Formula	Case	Theory	Remark	Result
wurtzite-type Al0.67Sc0.33N doped with zinc on 2.08% of the cation sites and oxygen on 2.08% of the anion sites	fully relaxed, single Al31Sc16ZnN47O SQS, single domain	HSE06	not checked against measurements	C11 312 GPa; C12 151 GPa; C13 134 GPa; C33 194 GPa; C44 103 GPa
gaseous ZnH(OiPr)⁻	doublet, anion of: hydrido(isopropoxo)zinc	ωB97X-D3(BJ)	the ion is at best metastable	zero-point vibrational energy (ZPVE) 2.764 eV
the gas-phase ion-pair formation e⁻ + HCNH → NH⁻ + CH⁺ + e⁻	parent molecule: iminomethyl radical	B2GP-PLYP-D3(BJ)//ωB97X-D3(BJ)	not checked against measurements	thermochemical threshold Eth(0 K) 17.50 eV
wurtzite AlN with Zn on 8.33% of the cation sites and Zr on 8.33% of the cation sites	(0001) film at -1% biaxial strain, one quasi-random Al40Zn4Zr4N48 cell	r2SCAN+rVV10	this method missed its lab check	ordinary component of the high-frequency dielectric tensor, E ⊥ c 4.68; ε∞,∥ 4.98